{"compound": "Pd4In3Sn3", "space_group": "Pm", "method": "OFR2", "remark": "doubtful: it includes the strain energy of another functional's geometry", "E_f [eV atom⁻¹]": -0.41}
{"compound": "C7H5IO2", "space_group": "P21", "method": "LDA", "me* [m_0]": 4.31}